formula  symmetry  case  theory  result
BaxCa1−xWO4 (x = 0.65)  C2/c  randomly substituted solid solution  HSE06  gaps to the conduction edge at other points (zone-boundary point k = (0, 0, 1)) 6.16 eV; gaps to the conduction edge at other points (near k = (0.4, 0.37, 1)) 6.23 eV; gaps to the conduction edge at other points (near k = (0.3, 0.06, 1)) 6.33 eV
Cu2Cd0.25Zn0.75GeSe4  I-42m  randomly substituted solid solution  HSE06  gaps to the conduction edge at other points (zone-boundary point k = (0.5, 0.5, 0)) 1.10 eV
CuAl(Te1−xSex)2 (x = 0.104)  I-42d  randomly substituted solid solution  HSE06  gaps to the conduction edge at other points (near k = (0.06, 0, 1)) 2.31 eV; gaps to the conduction edge at other points (zone-boundary point k = (0.5, 0.5, 0)) 2.38 eV
Ba4NbTaO9  P63/m  randomly substituted solid solution  HSE06  gaps to the conduction edge at other points (Γ) 5.56 eV
Cu2CdSnTe3.6S0.4  I-42m  randomly substituted solid solution  HSE06  gaps to the conduction edge at other points (zone-boundary point k = (0.5, 0.5, 0)) 0.77 eV
SrxCa1−xTa2O6 (x = 0.75)  Pnma  randomly substituted solid solution  HSE06  gaps to the conduction edge at other points (near k = (0, 0.25, 0)) 5.20 eV
Cu2Cd0.333Zn0.667GeSe4  I-42m  randomly substituted solid solution  HSE06  gaps to the conduction edge at other points (zone-boundary point k = (0.5, 0.5, 0)) 1.12 eV
SrxCa1−xTa2O6 (x = 0.5)  Pnma  randomly substituted solid solution  HSE06  gaps to the conduction edge at other points (near k = (0, 0.25, 0)) 5.26 eV